Hf3P2 in Pnma, (111) slab
functional: r2SCAN
specific surface energy: 1.9 J m⁻²

AlLaNi in P-62m, (21-30) slab, treated as non-magnetic
functional: r2SCAN
specific surface energy: 1.2 J m⁻²

Hf2Pd in I4/mmm, (001) slab
functional: r²SCAN+rVV10
specific surface energy: 2.1 J m⁻²

ZrGa2 in I4/mmm, (112) surface
functional: r2SCAN
specific surface energy: 1.1 J m⁻²

TiIrGe in Pnma, (210) surface
functional: r2SCAN
specific surface energy: 1.7 J m⁻²

HPtTi in P4/nmm, (102) slab
functional: r2SCAN
remark: perhaps lowered by a distortion
specific surface energy: 1.5 J m⁻²

K5LiSc6Cl12F12 in P21, (001) surface, another cut
functional: r2SCAN
specific surface energy: 0.3 J m⁻²

NbPtS2 in P-6m2, (10-12) slab
functional: PBE
specific surface energy: 0.9 J m⁻²

Ce2N2Te in P-3m1, (01-12) slab
functional: r²SCAN+rVV10
specific surface energy: 1.0 J m⁻²

GeLaRh in Pmmn, (001) slab
functional: r²SCAN+rVV10
specific surface energy: 0.7 J m⁻²

N2TiV in P63/mmc, (10-10) slab
functional: r2SCAN
specific surface energy: 1.7 J m⁻²

L21 InPd2Zr, (211) slab
functional: r2SCAN
specific surface energy: 1.6 J m⁻²